First-principles data

Compound	System	Functional	Remark	Calculated change in the band gap on doping (between the host-like band edges) [eV]
Cl_S-doped cubic ZnS (F-43m) at 6.25% S-site occupancy (1.6×10^21 cm^-3)	periodic neutral impurities, r2SCAN lattice of the undoped host, spin-orbit coupling neglected	r2SCAN meta-GGA	the same calculation in HSE06 missed its lab check	-0.040
GaN (P63mc) with Sn on 2.78% of the N sites (1.2×10²¹ cm⁻³)	periodic array of neutral dopants, at the undoped r2SCAN lattice, no spin-orbit coupling	TASK on r²SCAN geometries	not checked against measurements	0.169
Ge-doped α-Ga2O3 (R-3c) with 6.25% of the Ga sites substituted (2.6×10²¹ cm⁻³)	periodic neutral impurities, r2SCAN lattice of the undoped host, spin-orbit coupling neglected	TASK on r²SCAN geometries	the same calculation in HSE06 missed its lab check	-0.252
heavily S-doped 4H-SiC (P6_3mc) with 6.25% substitution on the Si sublattice (3.0×10²¹ cm⁻³)	ordered neutral k-site dopants, 4 C neighbors, undoped-host lattice (r2SCAN), site sym. m, w/o SOC	LAK on r²SCAN geometries	not checked against measurements; other states lie between the host-like edges	-0.103
crystalline InGaZnO4 (R3m) containing 4.9×10²⁰ cm⁻³ of substitutional W on 4% of the In positions	Ga–Zn layer-segregated crystal, periodically repeated neutral dopant, fixed undoped r2SCAN cell, 3m-symmetric site, no spin–orbit coupling	r2SCAN meta-GGA	the same calculation in HSE06 missed its lab check; dopant states pin the Fermi level, so the carrier count is an estimate	-0.002
antimony-doped diamond (Fd-3m, 0.781% of C sites substituted, 1.4×10²¹ cm⁻³)	periodic neutral impurities, r2SCAN lattice of the undoped host, spin-orbit coupling neglected	HSE06 on r²SCAN geometries	this method missed its lab check	-0.228
HfS2 in space group P-3m1 doped to 6.2×10²⁰ cm⁻³ with N on the S sublattice (2.08% of sites)	bulk layered material, ordered neutral dopants, lattice constants fixed at pristine r2SCAN+rVV10 values, SOC neglected	HSE06 on r²SCAN+rVV10 geometries	this method missed its lab check	0.086
InSb (F-43m) at a substitutional Te doping level of 9.0×10²⁰ cm⁻³ (Sb-site dopant fraction x = 6.25%)	ordered neutral dopants, r2SCAN+rVV10 lattice parameters of the pristine host, spin-orbit coupling neglected	HSE06 on r²SCAN geometries	this method missed its lab check	-0.035
GaSb (F-43m) with Be on 6.25% of the Ga sites (1.1×10²¹ cm⁻³)	periodic array of neutral dopants, at the undoped r2SCAN+rVV10 lattice, no spin-orbit coupling	TASK on r²SCAN geometries	the same calculation in HSE06 missed its lab check	0.091
HfS2 in space group P-3m1 doped to 6.2×10²⁰ cm⁻³ with Ta on the Hf sublattice (4.17% of sites)	bulk, supercell with neutral dopants, fixed undoped r2SCAN+rVV10 lattice, Wyckoff site symmetry -3m, spin-orbit coupling omitted	LAK on r²SCAN+rVV10 geometries	not checked against measurements; another form is close in energy, and other methods may prefer it; other states lie between the host-like edges	-0.035
Si3Ge (P-4m2) with C on 1.56% of the Ge sites (1.9×10²⁰ cm⁻³)	ordered alloy, periodic array of neutral dopants, at the undoped r2SCAN lattice, no spin-orbit coupling	LAK on r²SCAN geometries	the same calculation in HSE06 missed its lab check	0.003
2H-WS2:Te (P63/mmc, [Te] = 7.7×10²⁰ cm⁻³, 2.08% of S sites)	bulk layered material, ordered neutral dopants, lattice constants fixed at pristine r2SCAN+rVV10 values, SOC neglected	TASK on r²SCAN+rVV10 geometries	the same calculation in HSE06 missed its lab check	-0.041